Simulation summary

BiSrBS4 (space group P2_1/m) | r2SCAN meta-GGA | hole mass (along b): 0.55 m_e | hole mass (along [101]): 1.6 m_e | hole mass (at 13° from [10−1]): 3.4 m_e
BaCuCmTe3 (space group Cmcm) | r2SCAN+rVV10 | field gradient Vzz (Ba): -2.76 ×10²¹ V/m² | field gradient's asymmetry (Ba): 0.64 | quadrupole coupling size (Ba): 15.8 MHz | highest NQR line (Ba): 8.42 MHz | field gradient Vzz (Cu): -0.81 ×10²¹ V/m² | field gradient's asymmetry (Cu): 0.60